Simulation summary

ordered Cs0.5Rb0.5Cu2VS4 (Pm) was studied in optB88-vdW (remark: doubtful: it includes the strain energy of another functional's geometry), where its energy of mixing ΔE_mix (reference states: RbCu2VS4 and CsCu2VS4, both in space group Ama2) equals 1.464 meV/atom.